* GaN (gallium nitride), Mn-B pair (Mn(Ga)–B(Ga)), charge +1, spin 3/2, about C1 symmetry, nucleus: Ga with 4 N at 1.93 to 2.00 Å, 3.11 Å from the atom with the most spin: DD-PBE0 on HSE06 geometries (remark: the isotropic part lacks core polarization) isotropic hyperfine parameter a(⁶⁹Ga) 19.5 MHz, ⁶⁹Ga anisotropic hyperfine parameter b (A∥ = a + 2b) 1.46 MHz